First-principles data

We ran r2SCAN+SOC on Ta₂ZrWGe₂ [I4mm, tetragonal] (on the lattice of HfZrTa2Ge2) and found that its density of states within about 0.2 eV of the Fermi energy is 0.546 states/eV per atom.